Formula & Symmetry & Method & Remark & Mixing energy relative to W$_3$Cu$_2$Al$_4$ and Nb$_3$Cu$_2$Al$_4$ in the C2/m structure [meV atom⁻¹] \\
\hline
Al$_4$Cu$_2$Nb$_2$W & #8 & GGA-PBEsol & doubtful: the cell and its end members may not have kept one structure & -0.812 \\